{"formula": "ordered MgS₀.₂₅Se₀.₇₅", "sg": "P3m1", "xc": "PBEsol", "formation enthalpy [eV per atom]": -1.3}
{"formula": "CdCu₄Hf", "sg": "F4̄3m", "xc": "LDA", "density of states within about 0.2 eV of the Fermi energy [states/eV per atom]": 0.145}
{"formula": "Al₂Cr₃NbC₂", "sg": "P3m1", "case": "biaxially strained by -3% in the (0001) plane, cell otherwise fixed", "xc": "PBEsol", "total energy per atom referenced to zero strain [meV atom⁻¹]": 32.35, "direction-averaged in-plane stress σip (positive for tension) [GPa]": -15.67}
{"formula": "bismuth sodium titanate (NaBiTi₂O₆)", "sg": "R3", "case": "(0001) biaxial strain, ε = +1.2%", "xc": "r2SCAN", "remark": "doubtful", "direction-averaged hole mass mh (harmonic mean) [m₀]": 2.490}
{"formula": "In₂Ru", "sg": "P4/mmm", "xc": "MACE-MPA-0 (machine-learned potential)", "volume per atom [Å^3/atom]": 22}
{"formula": "ordered In₀.₁₂₅Ga₀.₆₂₅Al₀.₂₅P₀.₂₅As₀.₇₅", "sg": "Fmm2", "case": "(001) biaxial strain, ε = -3%", "xc": "PET-OMat-S (machine-learned potential)", "total energy per atom referenced to zero strain [meV atom⁻¹]": 14.00, "direction-averaged in-plane stress σip (positive for tension) [GPa]": -3.329}
{"formula": "Al₂InNSb₂", "sg": "Cm", "xc": "LAK", "density of states within about 0.2 eV of the Fermi energy [states/eV per atom]": 0.219}
{"formula": "Ba2In6Cd", "sg": "P-3m1", "xc": "WC", "volume per atom [Å^3/atom]": 29}
{"formula": "TaY₃Se₇", "sg": "Cmcm", "xc": "HSE06", "calculated smallest direct gap [eV]": 1.109}
{"formula": "LaScSe₃", "sg": "P2₁/m", "xc": "r2SCAN", "remark": "doubtful", "ε∞ (isotropic average)": 7.731, "n∞ (orientational average)": 2.780}
{"formula": "tantalum(IV) sulfide (TaS₂)", "sg": "R3m", "case": "P = 6 GPa", "xc": "rVV10", "bulk elastic modulus [GPa]": 93}
{"formula": "K2HgSiTe4", "sg": "I-42m", "case": "-0.75% uniaxial strain along [001]", "xc": "PET-MAD-S 1.6 (machine-learned potential)", "volume per atom [Å^3/atom]": 33}
{"formula": "Mg₅Na", "sg": "P6/mmm", "xc": "SevenNet-l3i5 (machine-learned potential)", "Hill-averaged shear modulus GH [GPa]": 12.51, "Hill-averaged Young's modulus [GPa]": 32.23, "elastic constant C11 [GPa]": 39.88, "elastic constant C12 [GPa]": 18.47, "elastic constant C13 [GPa]": 15.95, "elastic constant C33 [GPa]": 48.61}
{"formula": "CdCu₂SiSe₂Te₂", "sg": "C2", "case": "using the Cu₂CdSiS₂Te₂ cell parameters", "xc": "HSE12", "photon energy at which the absorption coefficient reaches 10 μm⁻¹ [eV]": 2.851, "reflectance at 589 nm [%]": 27.52, "589 nm refractive index": 3.200, "extinction coefficient κ (λ = 589 nm)": 0.137, "193 nm refractive index": 2.242, "extinction coefficient κ (λ = 193 nm)": 1.977}
{"formula": "ThCs₂I₆", "sg": "Fm3̄m", "xc": "r2SCAN", "formation enthalpy [eV per atom]": -1.8}
{"formula": "ordered Hg₀.₅Cd₀.₅S₀.₅Se₀.₅", "sg": "P3m1", "xc": "Stillinger-Weber (force field)", "volume per atom [Å^3/atom]": 26}
{"formula": "XeCl2", "sg": "I4/mmm", "xc": "r²SCAN+D3(BJ)", "formation enthalpy [eV per atom]": -0.1}
{"formula": "Ta3MnFe2", "sg": "P4/mmm", "xc": "optB88-vdW", "remark": "doubtful: it includes the strain energy of another functional's geometry", "formation enthalpy [eV per atom]": -0.2}
{"formula": "Ge₂SnSe₂Te₂", "sg": "C2/m", "xc": "LDA", "density of states within about 0.2 eV of the Fermi energy [states/eV per atom]": 0.400}
{"formula": "V₂Ta₂C₃", "sg": "R3m", "xc": "PET-OMAD-S (machine-learned potential)", "lowest Γ-point phonon frequency excluding acoustic modes (imaginary reported as negative) [cm^-1]": 70.57}
{"formula": "o-hafnia", "sg": "Pca2₁", "xc": "PBEsol", "bulk elastic modulus [GPa]": 230, "experiment": "HfO2 (PbCl2 type, Pnma): bulk modulus = 340 GPa"}
{"formula": "In₂Ta₃S₆", "sg": "R32", "xc": "sX-LDA", "calculated energy gap [eV]": 0.0}
{"formula": "ScCo3B2", "sg": "P6/mmm", "xc": "PBEsol", "density of states within about 0.2 eV of the Fermi energy [states/eV per atom]": 0.521}
{"formula": "MgCd₂SSe₂", "sg": "P3̄m1", "xc": "HSE06", "calculated smallest direct gap [eV]": 2.029, "median optical excitation energy [eV]": 5.679}
{"formula": "orthorhombic CoMnSi", "sg": "Pnma", "case": "-2% uniaxial deformation along [010]", "xc": "TM", "total magnetic moment per atom [μ_B/atom]": 1.2}
{"formula": "Mg₇Se₅Te₂", "sg": "R3m", "xc": "PBEsol", "formation enthalpy [eV per atom]": -1.1}
{"formula": "In₂Au", "sg": "Pnma", "xc": "PBEsol", "density of states within about 0.4 eV of the Fermi energy [states/eV per atom]": 0.382}
{"formula": "RbSeO2F", "sg": "P21/m", "xc": "SevenNet-0 (machine-learned potential)", "formation enthalpy [eV per atom]": -1.6}
{"formula": "C2Br3N", "sg": "P21/c", "case": "at 1.5 GPa", "xc": "r²SCAN+D3(BJ)", "density [g cm⁻³]": 3.609, "average nearest-neighbor distance ⟨dNN⟩ [Å]": 1.598, "average distance from the Br site to the atoms in its nearest-neighbour shell [Å]": 1.946}
{"formula": "Au₃Pd₂La₂", "sg": "C2/m", "xc": "LDA", "remark": "doubtful: it includes the strain energy of another functional's geometry", "formation enthalpy [eV per atom]": -0.7}
{"formula": "Fe₃VTa₂", "sg": "R3̄m", "case": "FM configuration", "xc": "PBEsol+SOC", "total magnetic moment per atom [μ_B/atom]": 0.3}
{"formula": "Sn3Te4", "sg": "R-3m", "case": "+1.5% biaxial strain in the (0001) plane", "xc": "HSE06", "calculated energy gap [eV]": 0.0}